Simulation summary

Co₂NiY₃ (space group P4/mmm, #123)
functional: r²SCAN
magnetic polarization J: 0.12 T
electron spin polarisation at ε_F: 37 %

Ba2MnS4 (space group Pnma)
functional: r²SCAN+rVV10
magnetic polarization J: 0.20 T
electron spin polarisation at ε_F: 100 %

Rb3Li2NpCl9 (space group P-3m1)
functional: r²SCAN+U
magnetic polarization J: 0.083 T

double perovskite CuLa₂O₆Rh
functional: r²SCAN
magnetic polarization J: 0.19 T
electron spin polarisation at ε_F: -100 %

HPPdPu (space group P6̄m2, #187)
functional: r²SCAN
magnetic polarization J: 0.024 T
electron spin polarisation at ε_F: -16 %

Ba2CaPaO6 (space group P21/c)
functional: r²SCAN
magnetic polarization J: 0.069 T
electron spin polarisation at ε_F: -99 %

Fe₄Rh (space group C2/m, #12)
functional: r²SCAN
magnetic polarization J: 2.29 T
electron spin polarisation at ε_F: -38 %
measured: Fe0.8Rh0.2 (alloy): saturation moment per atom = 2.42 μB

Mn₂Na₃S₆U (space group C2/m, #12)
functional: r²SCAN
magnetic polarization J: 0.047 T

C4H16Cl2CuN4O8 (space group P-1)
functional: r²SCAN+rVV10
magnetic polarization J: 0.038 T

AgAl₃Y₂ (space group Cm, #8)
functional: r²SCAN
magnetic polarization J: 0.050 T
electron spin polarisation at ε_F: 26 %

Fe₆MnV (space group Pm3̄, #200)
functional: r²SCAN
magnetic polarization J: 1.34 T
electron spin polarisation at ε_F: -45 %

GaSb₂Sc₆ (space group P6̄2m, #189)
functional: r²SCAN
magnetic polarization J: 0.33 T
electron spin polarisation at ε_F: -53 %

Li2CdCoF6 (space group R3)
functional: r²SCAN+U
magnetic polarization J: 0.32 T

CuNi₁₅Sb₄ (space group P4/mmm, #123)
functional: r²SCAN
magnetic polarization J: 0.060 T
electron spin polarisation at ε_F: -10 %

O₆OsPtRb (space group Imma, #74)
functional: r²SCAN
magnetic polarization J: 0.045 T
electron spin polarisation at ε_F: -18 %

Y2RhSi2 (space group C2/m)
functional: r²SCAN
magnetic polarization J: 0.069 T
electron spin polarisation at ε_F: 29 %